Simulation summary

[HSE06] monoclinic Pb2TiO(AsO4)2 (space group P21/c): calculated band gap = 3.91 eV
[r2SCAN+U] trigonal Al2CrF9 (space group P-3m1): energy above hull = 25 meV/atom, density = 3.11 g/cm³
[r2SCAN+U] Ba2V3F10 (space group C2/m): bulk modulus = 71 GPa
[r2SCAN] Hf2MnGa6 (space group C2/m): energy of formation = -0.31 eV/atom